First-principles data

crystal & case & method & remark & result \\
\hline
bare NiAl(110) & F atom (bonded to Al of the surface; one of 2 alike) of reacted ClF3 (split into Cl (on Al and Ni) and 3 × F (on Al)), coverage 1.08 per nm² & r²SCAN ΔSCF on r²SCAN+rVV10 geometries & not checked against measurements; other products may be lower & chemical shift ΔEb of the F 1s photoelectron line against its mean position for the different Cl-bonded F atoms in ClF₃ vapour, on adding the substrate's work function before adsorption -5.06 eV; initial-state part of the F 1s shift (relative to F bonded to Cl in gaseous ClF3, the mean over its unlike such atoms, after adding the adsorbate-free surface's work function) -2.96 eV; final-state (screening) part of the F 1s shift (relative to F bonded to Cl in gaseous ClF3, the mean over its unlike such atoms, after adding the adsorbate-free surface's work function) -2.10 eV \\
pseudomorphic Cu film on Pt(111) & 1 monolayer & r²SCAN+rVV10 & the slab's magnetism may be an artefact & vacuum level relative to the Fermi level 4.80 eV; shortest interfacial bond length to substrate Pt 2.59 angstrom; net atomic charge from Bader analysis, per first-layer atom 0.17 e; magnitude of the topmost atomic layer's Hirshfeld magnetic moment per atom (spin only) 0.00 μB; top-layer d-band center, εd − EF -1.97 eV \\
decomposition of surface-bound N₂O to surface-bound NO and nitrogen adatom on Co(0001) & - & harmonic transition-state theory on RPBE//rev-vdW-DF2 & - & log10 of the backward rate constant in site⁻¹ s⁻¹ at 300 °C and unit coverages -4.6; log10 of the reactive sticking coefficient at 300 °C -9.4 \\
interstitial F at the (011) TB in C54-type TiSi₂ & 1.13 nm² of boundary area per solute atom, cell axes in order of increasing length a, b, c & DFT-PBEsol & not checked against measurements; the fracture surfaces are metastable & change in ideal work of separation per segregant atom, Rice-Wang thermodynamic model, segregant at its most favourable site on either fracture surface (negative if embrittling) -3.61 eV \\
amorphous InGaZnO_x (In/Ga/Zn molar ratio 4/1/1) & O atom (neighbours Ga at 1.86 Å (which has 4 O), Zn at 2.12 Å (4 O), In at 2.16 Å (5 O), Zn at 2.18 Å (4 O); 2.54 Å from the defect) at an O vacancy (charge +2; the missing O was bonded to 1 In, 1 Ga and 2 Zn; nearest metals In at 2.3 Å, Zn at 2.4 Å, Zn at 2.5 Å, Ga at 3.1 Å and Zn at 3.2 Å), 1 eV broadening, energies calibrated against the measured ZnO peak & r²SCAN with half a core hole & such values missed their lab check; a learned potential made the glass; includes a lasting rearrangement of the glass & O K-edge absorption onset at a cross section of 0.25 Mb 531.82 eV; intensity-weighted mean energy of the O K-edge absorption (528–548 eV) 538.53 eV; photon energy hν of the single maximum in the O K-edge photoabsorption cross-section 536.0 eV \\
reaction Ti(CH3C(CH2)CH3)CpCl2* → TiCpCl2* + CH3C(CH2)CH3* on Al-terminated γ-TiAl(110) & - & harmonic transition-state theory on rev-vdW-DF2 & this method missed its lab check on barriers; no saddle, as the path falls straight to the products & lg(k_fwd/s⁻¹) at 200 °C 11.4; lg(k_fwd/s⁻¹) at 300 °C 11.8; lg(k_fwd/s⁻¹) at 400 °C 12.1; log10 of the backward rate constant in site⁻¹ s⁻¹ at 300 °C and unit coverages 0.9 \\
sinoite (Si₂N₂O) & interstitial hydrogen atom paired with a nitrogen-site vacancy, q = +1, S = 1/2, approximately C1 symmetry & PBEsol on HSE06 geometries & this charge is never the stable one & combined contribution of all hydrogen atoms to the net spin magnetisation 0.20 electrons; combined contribution of all nitrogen atoms to the net spin magnetisation 0.22 electrons; combined contribution of all oxygen atoms to the net spin magnetisation 0.08 electrons; combined contribution of all silicon atoms to the net spin magnetisation 0.49 electrons \\
Si–Si oxidation reaction between the HO₂⁻ anion and the SiH₂F–SiH₃ molecular cluster model of silicon in water & with 3 extra water molecules treated explicitly, 1 mol L⁻¹ etchant, oxidation via a multistep mechanism & DLPNO-CCSD(T)/CBS//B3LYP-D4 plus ωB97M-V/SMD solvation & this method missed its lab check; the change with temperature is unreliable & base-10 logarithm of the per-bond Eyring rate in s⁻¹ at 80 °C and an etchant concentration of 1 mol L⁻¹ 6.8 \\
polar orthorhombic (Pca21) HfO2 with Ce on 37.5% of the cation sites & stress-free, one quasi-random Hf20Ce12O64 cell, single domain, axis 1 the long one and 3 along the polarization as counted from fluorite & DFT-HSE06 & not checked against measurements; the polar phase is strongly distorted & piezoelectric constant e31 0.24 C m⁻²; piezoelectric constant e32 0.04 C m⁻²; piezoelectric constant e15 -0.13 C m⁻²; piezoelectric constant e24 0.58 C m⁻² \\
zinc blende AlN with In on 8.33% of the cation sites & stress-free, one quasi-random Al44In4N48 cell & DFT (LDA) & not checked against measurements & unit-cell dimension a 4.390 angstrom \\
interstitial O in amorphous In-Ga-Zn-O with an In:Ga:Zn atomic ratio of 3:1:2 & where the defect of charge 0 is a peroxide species, first O coordinated to Zn at 2.16 Å and In at 2.21 and 2.40 Å, second to In at 2.12 and 2.25 Å & DFT-HSE06 & a learned potential made the glass; not checked against measurements, and a related check on crystals missed; a single hole may be bound too weakly; one site in one model; includes a lasting rearrangement of the glass & correlation energy U -0.77 eV \\
AlH₃F(a) → AlH₂F(a) + H(a) on IrAl(110)-Al/Ir & - & harmonic transition-state theory on RPBE//rev-vdW-DF2 & a bond is so stretched that an adsorbate may be little more than its pieces; the barrier may be too low, as DFT didn't follow the whole path & log10 of the backward rate constant in site⁻¹ s⁻¹ at 300 °C and unit coverages 5.8 \\